ordered Hf0.5Zr0.5O2 (Pc, monoclinic), H–O complex (H_i–O_i), polar orthorhombic phase, Hf and Zr in alternate (001) planes, charge 0, spin 1/2, about C1 symmetry, nucleus: Zr with 7 O at 2.10 to 2.24 Å, 3.6 Å from the atom with the most spin by PBEsol on HSE06 geometries (remark: this charge is never the stable one) => ⁹¹Zr quadrupole coupling constant C_Q -15.8 MHz, ∫(ρ↑ − ρ↓) dV over the atom's Voronoi cell 0.006 electrons
monoclinic ZrO2, N interstitial (N_i), charge +2, spin 1/2, about C1 symmetry, nucleus: Zr with 7 O at 2.03 to 2.28 Å, 2.96 Å from the atom with the most spin by DFT-HSE06 => ⁹¹Zr quadrupole coupling constant C_Q -28.2 MHz, quadrupole asymmetry parameter 0.59, ∫(ρ↑ − ρ↓) dV over the atom's Voronoi cell 0.007 electrons, s contribution to the site's PAW-sphere spin magnetisation 0.002 electrons, N_p↑ − N_p↓ in the atom's PAW sphere 0.001 electrons, atomic d spin population ρ_d (PAW sphere) 0.004 electrons